Calculated properties

vdW-DF3-opt1 gives V_Ti (q = 0) in Mg2TiRh4In (P4/mmm, no. 123) (32 atoms/cell) a DOS near E_F (about ±0.4 eV) of 0.418 states/eV per atom. r²SCAN gives F_N in TaNbCN (P3m1, no. 156) (25% F-doped) a DOS near E_F (about ±0.4 eV) of 0.384 states/eV per atom. PBEsol gives Ru_Ti (15-fold site) in hexagonal Ti5Si3 (1/20 substitution) a DOS near E_F (about ±0.4 eV) of 0.749 states/eV per atom. PBEsol gives Bi_Ta in L12 TaIr3 (Pm-3m, no. 221) (1/8 substitution) a DOS near E_F (about ±0.4 eV) of 0.454 states/eV per atom.